Computed values

Compound & Space group & System & Method & Remark & Result \\
\hline
hexagonal ZrB$_2$ & P6/mmm & decohesion between adjacent (10-10) planes, AlB$_2$ structure, interlayer spacing of 0.91 Å at the cleavage plane before separation, one face B-terminated and the other Zr-terminated & RPBE on rescaled r²SCAN geometries & not checked against measurements; may be of another magnetic state & Griffith work of fracture after relaxation in a 1×1 in-plane cell (both fracture surfaces together) 7.23 J/m2; rigid decohesion energy (sum over both surfaces, no relaxation) 8.25 J/m2; σ$_{max}$ of the rigid traction–separation curve (estimated at the r²SCAN peak position) 50.8 GPa \\
monoclinic Ga$_2$O$_3$ & - & As$_\text{i}$ defect, charge state +5 & HSE06 & - & distance between As and its 2 nearest O neighbours 1.82 angstrom; radial force constant k$_r$ between As and each of its 2 nearest O neighbours 11.1 eV/Å²; arsenic–oxygen separation for the 3rd to 6th closest neighbouring oxygen atoms 1.85 angstrom; As–O stretching force constant for the 3rd to 6th nearest O atoms 7.6 eV/Å² \\
AlH3(N(CH3)3) adsorbed on Al-terminated RuAl(100) precovered with 5.6 Cl per nm² & - & surface cell area 1.07 nm² & rev-vdW-DF2 & this method missed its lab check on clean surfaces; the search may have missed a lower arrangement of the layer & chemisorption or physisorption energy (negative if bound) -3.17 eV; change in E$_{ads}$ with respect to the pristine surface (positive = less strongly bound) -1.06 eV \\
wurtzite ZnO & - & Ag$_\text{Zn}$-S$_\text{O}$ pair, charge 0, nearly C3v symmetry, local vibrational mode: the 3rd highest of 3, in a phonon gap & r²SCAN & its lab check passed, but had no case like this & Δω$_{harm}$ (³²S → ³⁴S, defect S atom) -7.5 1/cm \\